formula	space group	functional	result
rubidium uranium titanium sulfide (Rb3U3TiS8)	No. 166	r2SCAN+rVV10	magnitude of m_s(U) with SOC 2.12 μ_B; magnitude of m_s(Ti) with SOC 1.11 μ_B; total spin magnetization with SOC 8.66 μB per formula unit
BaSrCuGe2Si	Fmmm	r2SCAN meta-GGA	average interband ε₂ between 800 and 2500 nm 13